Simulation summary

Formula & Symmetry & Case & Theory & Median phonon MFP for thermal transport [nm] & Median group speed of heat-conducting phonon modes [km/s] & Median relaxation time τ of the heat carriers [ps] \\
\hline
BaSm$_{2}$O$_{4}$ & Pnma & at 300 kelvin & r2SCAN & 24 & 2.4 & 9.9 \\
ordered Ba$_{0.8}$Sr$_{0.2}$S & Immm & at 600 kelvin & r2SCAN+rVV10 & 31 & 2.1 & 13 \\
Sr$_{2}$CaTeO$_{6}$ & P2$_{1}$/c & at 600 kelvin & r2SCAN & 13 & 3.2 & 4.0 \\
Sr2PdHfO6 & P21/c & at 300 K & r2SCAN & 20 & 2.9 & 6.0 \\
ordered Mg$_{0.75}$Zn$_{0.25}$O & Pmmm & at 300 kelvin & r2SCAN & 110 & 5.1 & 15 \\
InGeSbO$_{6}$ & P4$_{2}$nm & at 600 kelvin & r2SCAN & 24 & 3.7 & 5.8 \\
Zr3Si & P42/n & at 300 K & r2SCAN & 55 & 2.9 & 20 \\
BaCu$_{2}$V$_{2}$O$_{8}$ & I$\bar{4}$2d & at 600 kelvin & r2SCAN & 9.0 & 2.2 & 4.5 \\
Sr3TeSe2 & P-3m1 & at 600 K & r2SCAN+rVV10 & 13 & 2.0 & 6.3 \\
Sm3BeCrS7 & P63 & at 600 K & r2SCAN & 22 & 2.4 & 7.3 \\
Sr$_{3}$CoRuO$_{6}$ & C2/c & at 600 kelvin & r2SCAN+U & 9.0 & 3.1 & 2.5 \\
GaPSe$_{2}$S$_{2}$ & P1 & at 600 kelvin & r2SCAN+rVV10 & 27 & 2.3 & 11 \\
strontium tetraphosphate & P$\bar{1}$ & at 300 kelvin & r2SCAN & 3.2 & 2.2 & 1.7 \\
BaV(SO$_{4}$)$_{2}$ & R$\bar{3}$ & at 300 kelvin & r2SCAN+U & 20 & 2.6 & 6.6 \\
RbSb$_{2}$ & C2/m & at 300 kelvin & r2SCAN+rVV10 & 7.9 & 1.2 & 6.2 \\
rhombohedral dysprosium oxyfluoride & - & at 300 kelvin & r2SCAN & 23 & 2.8 & 8.4 \\
brannerite-type cadmium metavanadate & C2/m & at 600 kelvin & r2SCAN & 1.8 & 2.9 & 0.73 \\
RuSbS & P21/c & at 300 K & r2SCAN & 150 & 3.3 & 43 \\
NaBa$_{2}$IO$_{6}$ & Fm$\bar{3}$m & at 300 kelvin & r2SCAN & 23 & 2.4 & 10 \\
rhombohedral boron monosulfide & - & at 300 kelvin & r2SCAN+rVV10 & 250 & 5.6 & 39 \\
SrFe$_{2}$(SeO$_{3}$)$_{4}$ & P2/m & at 600 kelvin & r2SCAN+U & 11 & 2.6 & 4.4 \\
Ba$_{2}$TaN$_{3}$ & C2/c & at 600 kelvin & r2SCAN & 7.1 & 2.0 & 3.7 \\
Mo$_{5}$Ge$_{3}$ & I4/mcm & at 600 kelvin & r2SCAN & 12 & 2.9 & 4.0 \\
Sr$_{2}$MnTiO$_{6}$ & Fm$\bar{3}$m & at 600 kelvin & r2SCAN+U & 2.4 & 4.1 & 0.65 \\